Calculated properties

Nb₂Tl₅S₄Cl₉ (Immm), Hᵢ
functional: r2SCAN+rVV10, against HSE06's band edges
formation energy of H_i⁺ at the VBM: 0.53 eV

Ag₃SbSe₄ (I4̄2m), Hᵢ
functional: r2SCAN, against HSE06's band edges
formation energy of H_i⁺ at the VBM: 0.74 eV

In₄CdAs₄S (R3m), Hᵢ
functional: r2SCAN+rVV10, against HSE06's band edges
formation energy of H_i⁺ at the VBM: 1.02 eV

In₄As₃P (Pmm2), Hᵢ
functional: r2SCAN+rVV10, against HSE06's band edges
formation energy of H_i⁺ at the VBM: 1.06 eV

HgAg₂GeTeS₃ (Cm), Hᵢ
functional: r2SCAN+rVV10, against HSE06's band edges
formation energy of H_i⁺ at the VBM: 0.60 eV

CdSb₂ (I4₁22), Hᵢ
functional: r2SCAN+rVV10, against HSE06's band edges
formation energy of H_i⁺ at the VBM: 0.82 eV

c-Zr₃N₄ (I4̄3d), Hᵢ
functional: r2SCAN, against HSE06's band edges
formation energy of H_i⁺ at the VBM: 0.61 eV

Cs3TlBi2 (Ibam), interstitial H
functional: r2SCAN+rVV10, against HSE06's band edges
formation energy of H_i⁺ at the VBM: 0.71 eV

AlHg₂AgS₄ (I4̄2m), Hᵢ
functional: r2SCAN, against HSE06's band edges
formation energy of H_i⁺ at the VBM: -0.11 eV

HgAg₂GeTe₃S (Cm), Hᵢ
functional: r2SCAN+rVV10, against HSE06's band edges
formation energy of H_i⁺ at the VBM: 0.73 eV

Pb2SbI (R-3m), interstitial H
functional: r2SCAN+rVV10, against HSE06's band edges
formation energy of H_i⁺ at the VBM: 1.93 eV

Hg3ZnS4 (P-43m), interstitial H
functional: r2SCAN+rVV10, against HSE06's band edges
formation energy of H_i⁺ at the VBM: 0.12 eV

Sn₂Li₂Se₃ (C2/m), Hᵢ
functional: r2SCAN, against HSE06's band edges
formation energy of H_i⁺ at the VBM: 1.37 eV

Ag3NSeO3 (R3c), interstitial H
functional: r2SCAN, against HSE06's band edges
formation energy of H_i⁺ at the VBM: -0.44 eV

BiSrS₂F (P4/nmm), Hᵢ
functional: r2SCAN+rVV10, against HSE06's band edges
formation energy of H_i⁺ at the VBM: -0.27 eV

wurtzite ZnO, Hᵢ
functional: r2SCAN, against HSE06's band edges
formation energy of H_i⁺ at the VBM: -0.62 eV

GaHg₂AgS₄ (I4̄2m), Hᵢ
functional: r2SCAN, against HSE06's band edges
formation energy of H_i⁺ at the VBM: 0.03 eV

half-Heusler SnAuY, Hᵢ
functional: r2SCAN, against HSE06's band edges
formation energy of H_i⁺ at the VBM: 1.66 eV

PdSe (P42/mbc), interstitial H
functional: r2SCAN, against HSE06's band edges
formation energy of H_i⁺ at the VBM: 0.00 eV

Bi₂LaLi₂Na (P3̄m1), Hᵢ
functional: r2SCAN+rVV10, against HSE06's band edges
formation energy of H_i⁺ at the VBM: 1.61 eV

CaGeO₃ perovskite (Pnma), Hᵢ
functional: r2SCAN, against HSE06's band edges
formation energy of H_i⁺ at the VBM: -1.36 eV

AlHg₂CuSe₄ (I4̄), Hᵢ
functional: r2SCAN, against HSE06's band edges
formation energy of H_i⁺ at the VBM: 0.72 eV

Cu₂AgSbSe₄ (I4̄2m), Hᵢ
functional: r2SCAN, against HSE06's band edges
formation energy of H_i⁺ at the VBM: 1.09 eV

Cd₃MgO₄ (P4̄3m), Hᵢ
functional: r2SCAN, against HSE06's band edges
formation energy of H_i⁺ at the VBM: -1.38 eV